formula	space group	system	functional	result
HfTi3O8	Cm	-2% biaxial strain in the (100) plane	r²SCAN	strain energy Es 9.121 meV per atom; average in-plane normal stress (+ tensile, − compressive) -5.859 GPa
MgCoNi3O8	#166	-1.5% isotropic strain within the (11-20) plane	GGA-PBEsol	volume per atom 10 Å³ per atom
NiAu4	#139	-	r²SCAN	E_f 0.0 eV/atom
In4NAs3	#156	ε_[0001] = +1%, uniaxial	r2SCAN+rVV10	volume per atom 25 Å³ per atom